PBEsol ΔSCF on r²SCAN geometries predicts that C on O's site in α-quartz SiO2 (space group P3221) (charge -2, atom: C with 3 Si at 1.75 to 1.78 Å, part of the defect) (remark: such values missed their lab check) has a core-level C 1s binding-energy shift (relative to C on Si's site at charge 0) of -11.79 eV.